GGA-PBEsol gives MgAl$_2$ (Cmmm) a DOS within ~0.4 eV of E$_F$ of 0.410 states/eV per atom.
WC predicts that the (11$\bar{2}$0) surface plane of CSi$_7$ (P3m1) (slab thickness = 5.4 Å) has a γ$_{surf}$ of 1.00 J m⁻².
GGA-PBEsol gives the (001) surface of PtPdSe4 (P21/c) (8.9 Å film) an average nearest-neighbor distance ⟨d$_{NN}$⟩ of 2.383 Å, a distance between the top and bottom atomic planes of the slab of 7.755 Å and a shortest interatomic distance of 2.353 Å.
r2SCAN+D3(BJ) predicts that a two-dimensional crystal of GaTeCl (Pnnm) (thickness 1 layer) has a cleaving energy of 0.24 J m⁻².
r²SCAN gives the (110) surface plane of zinc-blende GaBi (slab thickness = 6.7 Å) (remark: doubtful: it includes the strain energy of another functional's geometry) a γ$_{surf}$ of 0.42 J m⁻².
GGA-PBEsol predicts that the (11-20) surface of CoFe (R-3m) (6.2 Å film) has a maximum site-projected spin moment of 2.879 Bohr magnetons.
GGA-PBE predicts that Ta$_3$Nb$_2$VN$_6$ (P3) has a ΔE$_f$ of -1.14 eV/atom.
GGA-PBE gives the (11$\bar{2}$0) surface plane of KYF$_4$ (R$\bar{3}$m) (slab thickness = 10.1 Å) an average nearest-neighbor distance ⟨d$_{NN}$⟩ of 2.280 Å, a distance between the top and bottom atomic planes of the slab of 8.699 Å and a shortest interatomic distance of 2.120 Å.
PBE+D3 predicts that InGa3Al2As6 (Pm) has a direction-averaged hole mass m$_h$ (harmonic mean) of 0.113 m_0.
PBE+D4 predicts that AuLiGa (F-43m) has a DOS within ~0.4 eV of E$_F$ of 0.420 states/eV per atom.
GGA-PBEsol gives the (11$\bar{2}$0) surface plane of ordered Ga$_{0.4}$Al$_{0.6}$As (Cm) (slab thickness = 8.0 Å) a conduction band minimum below the vacuum level of 4.25 eV.
SevenNet-0+D3(BJ) (machine-learned potential) predicts that the (010) surface of SnSiO4 (Cmmm) (12.9 Å film) has a γ$_{surf}$ of 1.43 J m⁻².
GGA-PBEsol gives TaW (Cmmm) a lattice parameter a of 3.206 Å, a cell parameter along the b axis of 4.565 Å and a unit cell dimension c of 4.516 Å.
DFT-LDA gives ordered Al$_{0.75}$Ga$_{0.25}$P$_{0.875}$Sb$_{0.125}$ (Cm) (remark: doubtful: it includes the strain energy of another functional's geometry) an enthalpy of mixing ΔH$_{mix}$ from the Cm end members Ga$_8$P$_7$Sb and Al$_8$P$_7$Sb of 1.319 meV/atom.
GGA-PBEsol predicts that the (11$\bar{2}$0) surface plane of TaVC (P3m1) (slab thickness = 4.5 Å) has a work function of 3.78 eV.
GGA-PBEsol gives a neutral P vacancy in CsSbP$_2$O$_8$ (P$\bar{3}$) (36 atoms/cell) a cell spin magnetic moment of 1 Bohr magnetons and a maximum site-projected spin moment of 0.441 Bohr magnetons.